Computed values

| Formula | System | Theory | Remark | Quadrupole coupling C_Q of ¹⁷O [MHz] |
|---|---|---|---|---|
| glassy Ga2O3 | O atom (bonded to 4 Ga at 1.94 to 2.04 Å), defect-free, quenched sample 4 | r2SCAN with semicore states | such values missed their lab check; a learned potential made the glass | 2.43 |